DFT results

tetragonal PdTaRbAs2 [No. 119] by r²SCAN+rVV10 -> computed VBM–CBM gap 0.00 eV
Hg2CdSnF6 [Pnnm] by HSE -> computed VBM–CBM gap 3.24 eV
rhombohedral YKO2 [No. 166] by DD-r²SCANH with spin-orbit coupling -> computed VBM–CBM gap 7.11 eV
rhombohedral In4Pt4Mg [No. 166] by GGA-PBE -> computed VBM–CBM gap 0.00 eV
orthorhombic GeF2 [No. 62] by DD-r²SCANH with spin-orbit coupling -> computed VBM–CBM gap 6.89 eV
hexagonal Tl3PO4 [No. 173] by HSE -> computed VBM–CBM gap 3.57 eV
orthorhombic SnCs2ICl3 [No. 36] by DD-r²SCANH with spin-orbit coupling -> computed VBM–CBM gap 3.20 eV
tetragonal Li2NaSb [No. 119] by HSE -> computed VBM–CBM gap 1.22 eV
ZnAu2O4 [C2/c] by HSE -> computed VBM–CBM gap 2.71 eV
orthorhombic AuNaO2 [No. 63] by G0W0 with spin-orbit coupling -> computed VBM–CBM gap 3.47 eV
orthorhombic AlKS2 [No. 33] by DD-r²SCANH -> computed VBM–CBM gap 5.97 eV
monoclinic PON [No. 9] by r²SCAN -> computed VBM–CBM gap 5.77 eV
trigonal Zn2SrAs2 [No. 164] by HSE -> computed VBM–CBM gap 1.15 eV
K2NiP2 [Cmcm] by HSE -> computed VBM–CBM gap 0.00 eV
tetragonal Be2YB2C [No. 139] by GGA-PBEsol -> computed VBM–CBM gap 0.00 eV
triclinic Hf3Cl10 [No. 2] by r²SCAN+rVV10 -> computed VBM–CBM gap 1.16 eV
trigonal CsGeIO6 [No. 149] by G0W0 with spin-orbit coupling -> computed VBM–CBM gap 5.63 eV
Th2AgSi3 [Imm2] by r²SCAN -> computed VBM–CBM gap 0.00 eV
La2GeI2 [R-3m] by HSE -> computed VBM–CBM gap 0.67 eV
Pb2Bi2SiO4(PO4)2 [I212121] by HSE -> computed VBM–CBM gap 3.62 eV
Cd4Al6O12Se [I-43m] by HSE -> computed VBM–CBM gap 4.08 eV
cubic ZnCuLa2 [No. 225] by GGA-PBEsol -> computed VBM–CBM gap 0.00 eV
trigonal AlSeO3F [No. 143] by HSE -> computed VBM–CBM gap 6.05 eV
cubic Al6TiSc [No. 225] by r²SCAN -> computed VBM–CBM gap 0.00 eV